DFT results

Calculations on Br$_{\mathrm{i}}$ migration in wurtzite beryllia (space group P6$_3$mc) (path: the lowest for long-range travel within one plane, charge +1) with GGA-PBEsol (remark: a rival form or path lies close; not checked against measurements) yield an activation volume for migration (positive when the barrier increases with pressure) of -0.9 Å³, a dE_m/dε for in-plane biaxial strain, (001) plane (ε > 0 in tension) of -13 meV/%, a lowest (signed) strain coefficient of the migration energy among orientations, under uniaxial tension along [100] of -59 meV/% and a (∂E$_m$/∂ε)_max over orientations, uniaxial stress along [100], tension positive of 25 meV/%.
Calculations on K$_{\mathrm{i}}$ migration in zinc-blende gallium(III) arsenide (path: the lowest for long-range travel, charge +1) with HSE (remark: the same calculation in r2SCAN missed its lab check) yield an activation volume for migration (positive when the barrier increases with pressure) of 3.1 Å³, a biaxial strain sensitivity of the activation energy for migration, (001) plane, tension positive, signed minimum over orientations of -50 meV/%, a rate of change of the diffusion barrier with equibiaxial tensile strain in the (001) plane, highest value over orientations of 5 meV/%, a lowest (signed) strain coefficient of the migration energy among orientations, under uniaxial tension along [110] of -97 meV/% and a (∂E$_m$/∂ε)_max over orientations, uniaxial stress along [110], tension positive of 53 meV/%.
Calculations on C$_{\mathrm{i}}$ migration in zircon (ZrSiO$_4$) (path: the lowest for long-range travel along one line, charge -2) with r²SCAN (remark: a rival form or path lies close; not checked against measurements) yield an activation volume for migration (positive when the barrier increases with pressure) of -8.7 Å³, a dE_m/dε for in-plane biaxial strain, (001) plane (ε > 0 in tension) of 268 meV/%, a lowest (signed) strain coefficient of the migration energy among orientations, under uniaxial tension along [100] of 65 meV/% and a (∂E$_m$/∂ε)_max over orientations, uniaxial stress along [100], tension positive of 191 meV/%.
Calculations on Co migration by the interstitial mechanism in BN (space group F-43m) (path: the lowest for long-range travel, charge +1) with HSE (remark: a rival form or path lies close; not checked against measurements) yield an activation volume for migration (positive when the barrier increases with pressure) of 2.4 Å³, a biaxial strain sensitivity of the activation energy for migration, (001) plane, tension positive, signed minimum over orientations of -112 meV/%, a rate of change of the diffusion barrier with equibiaxial tensile strain in the (001) plane, highest value over orientations of -56 meV/%, a lowest (signed) strain coefficient of the migration energy among orientations, under uniaxial tension along [110] of -200 meV/% and a (∂E$_m$/∂ε)_max over orientations, uniaxial stress along [110], tension positive of 144 meV/%.
Calculations on Au migration by the vacancy mechanism in Al (space group Fm-3m) (path: the lowest for long-range travel, on Al's site, paired with a vacancy of Al) with GGA-PBEsol (remark: a rival form or path lies close; this method missed its lab check) yield an activation volume for migration (positive when the barrier increases with pressure) of 3.8 Å³, a biaxial strain sensitivity of the activation energy for migration, (111) plane, tension positive, signed minimum over orientations of -32 meV/%, a rate of change of the diffusion barrier with equibiaxial tensile strain in the (111) plane, highest value over orientations of -3 meV/%, a lowest (signed) strain coefficient of the migration energy among orientations, under uniaxial tension along [100] of -41 meV/% and a (∂E$_m$/∂ε)_max over orientations, uniaxial stress along [100], tension positive of 12 meV/%.
With GGA-PBEsol, we obtain for In migration by the interstitial mechanism in zinc-blende ZnS (space group F-43m) (path: the lowest for long-range travel, charge +1) (remark: a rival form or path lies close; not checked against measurements) an activation volume for migration (positive when the barrier increases with pressure) of 4.2 Å³, a biaxial strain sensitivity of the activation energy for migration, (001) plane, tension positive, signed minimum over orientations of -21 meV/%, a rate of change of the diffusion barrier with equibiaxial tensile strain in the (001) plane, highest value over orientations of -6 meV/%, a lowest (signed) strain coefficient of the migration energy among orientations, under uniaxial tension along [110] of -59 meV/% and a (∂E$_m$/∂ε)_max over orientations, uniaxial stress along [110], tension positive of 41 meV/%.
With RPBE, we obtain for vacancy-assisted diffusion of substitutional Au on W sites in bcc tungsten (path: the lowest for long-range travel) (remark: the same calculation in PBEsol missed its lab check) an activation volume for migration (positive when the barrier increases with pressure) of 1.2 Å³, a biaxial strain sensitivity of the activation energy for migration, (110) plane, tension positive, signed minimum over orientations of -79 meV/%, a rate of change of the diffusion barrier with equibiaxial tensile strain in the (110) plane, highest value over orientations of 51 meV/%, a lowest (signed) strain coefficient of the migration energy among orientations, under uniaxial tension along [100] of -17 meV/% and a (∂E$_m$/∂ε)_max over orientations, uniaxial stress along [100], tension positive of 6 meV/%.
Calculations on C$_{\mathrm{i}}$ migration in sinoite (disilicon dinitride oxide) (path: the lowest for long-range travel along one line, charge -2) with GGA-PBEsol (remark: a rival form or path lies close; not checked against measurements) yield an activation volume for migration (positive when the barrier increases with pressure) of -4.1 Å³, a dE_m/dε for in-plane biaxial strain, (001) plane (ε > 0 in tension) of 107 meV/% and a strain derivative of the migration barrier for uniaxial stress along [100] (tensile strain positive) of 50 meV/%.
With r²SCAN, we obtain for vacancy-assisted diffusion of substitutional Cr on Ag sites in fcc elemental silver (path: the lowest for long-range travel) (remark: a rival form or path lies close; the same calculation in PBEsol missed its lab check) an activation volume for migration (positive when the barrier increases with pressure) of 3.0 Å³, a biaxial strain sensitivity of the activation energy for migration, (111) plane, tension positive, signed minimum over orientations of -30 meV/%, a rate of change of the diffusion barrier with equibiaxial tensile strain in the (111) plane, highest value over orientations of -12 meV/%, a lowest (signed) strain coefficient of the migration energy among orientations, under uniaxial tension along [100] of -51 meV/% and a (∂E$_m$/∂ε)_max over orientations, uniaxial stress along [100], tension positive of 21 meV/%.
With HSE, we obtain for Cd migration by the vacancy mechanism in CaF2 (space group Fm-3m) (path: the lowest for long-range travel, on Ca's site, paired with a vacancy of Ca, charge -2) (remark: a rival form or path lies close; not checked against measurements) an activation volume for migration (positive when the barrier increases with pressure) of 12.0 Å³, a biaxial strain sensitivity of the activation energy for migration, (001) plane, tension positive, signed minimum over orientations of -165 meV/%, a rate of change of the diffusion barrier with equibiaxial tensile strain in the (001) plane, highest value over orientations of 0 meV/%, a lowest (signed) strain coefficient of the migration energy among orientations, under uniaxial tension along [110] of -66 meV/% and a (∂E$_m$/∂ε)_max over orientations, uniaxial stress along [110], tension positive of 66 meV/%.
Calculations on Be migration by the vacancy mechanism in zinc-blende InP (space group F-43m) (path: the lowest for long-range travel, on In's site, paired with a vacancy of In, charge -4) with HSE (remark: the pair may not be bound; the same calculation in r2SCAN missed its lab check) yield an activation volume for migration (positive when the barrier increases with pressure) of 9.1 Å³, a biaxial strain sensitivity of the activation energy for migration, (001) plane, tension positive, signed minimum over orientations of -60 meV/%, a rate of change of the diffusion barrier with equibiaxial tensile strain in the (001) plane, highest value over orientations of 11 meV/%, a lowest (signed) strain coefficient of the migration energy among orientations, under uniaxial tension along [110] of -49 meV/% and a (∂E$_m$/∂ε)_max over orientations, uniaxial stress along [110], tension positive of 36 meV/%.